Formula & Space group & Case & Method & Remark & Result \\
\hline
TiNb7Al4C4 & P3m1 & - & DFT (LDA) & - & density of states within about 0.4 eV of the Fermi level 0.367 states/eV per atom \\
BaAl2Te4 & P4/nbm & - & GW (G0W0@PBEsol) & - & calculated band gap 2.44 eV \\
cubic AlNbO4 (aluminum niobate) & F-43m & neutral vacancy on the Al sublattice, 24-atom host supercell, chemical potentials taken from the elemental phases & DFT (r2SCAN) & - & formation energy 15.69 eV \\
monoclinic AlGa6P3As4 & Cm & neutral vacancy on the P sublattice (site 1 of 3), 42-atom host supercell, chemical potentials taken from the elemental phases & DFT (PBEsol) & - & formation energy 3.22 eV \\
trigonal SnPtLa & P31m & neutral vacancy on the Pt sublattice (next to 3 La and 6 Sn), 27-atom host supercell, chemical potentials taken from the elemental phases & DFT (LDA) & doubtful: it includes the strain energy of another functional's geometry & formation energy 2.44 eV \\
Y3Zn2Ga4 & C2/m & Cd substituting for Ga (next to 2 Ga and 1 Zn), 1 in 12 & hybrid DFT (HSE06) & - & substitution energy 0.79 eV \\
rhombohedral BiIr4As3S4 & R3 & - & DFT (PBEsol) & - & mean electron effective mass 0.58 m_e \\
BaCuSn2 & Cmcm & (001) surface, 4.6 Å film & DFT (LDA) & - & density of states within about 0.2 eV of the Fermi level 0.698 states/eV per atom \\
gadolinium titanate pyrochlore & - & Zr-for-Gd substitution, 1/8 substitution & DFT (r2SCAN) & - & substitution energy 1.33 eV \\
orthorhombic AgBa2O3 & Immm & Cl-for-O substitution (next to 2 Ag), 1/15 substitution & DFT (PBEsol) & - & substitution energy 1.36 eV \\
Mn5Si3-type Zr5Si3 & P6_3/mcm & Ta-for-Zr substitution (8-fold site), 1/20 substitution & SCAN+rVV10 & - & density of states within about 0.4 eV of the Fermi level 0.486 states/eV per atom \\
cubic CoFe2Ge & F-43m & - & OFR2 & - & density of states within about 0.4 eV of the Fermi level 0.539 states/eV per atom; spin polarisation near the Fermi level 11.43 %; largest spin moment on one atom 2.656 μB \\
tetragonal Zn2RhTi3 & P4mm & - & PBEsol+DMFT & - & largest lasting moment of a d shell in the paramagnet 0.131 μB; largest instantaneous moment of a d shell 1.690 μB; mass enhancement of the quasiparticles 1.176 \\
rhombohedral Al3NiTa2 & R-3m & In-for-Al substitution, 1/12 substitution & optPBE-vdW & - & density of states within about 0.4 eV of the Fermi level 0.574 states/eV per atom \\
cubic AlNiMoTa(110) surface & F-43m & 8.7 Å thin film & vdW-DF3-opt2 & - & density of states within about 0.2 eV of the Fermi level 0.794 states/eV per atom \\
Bi2AuPtBa & - & (100) film, thickness t ≈ 10 Å (ordered-cell indices), Sb substitution at the outermost Bi sites & HSE12 & - & calculated band gap 0.00 eV \\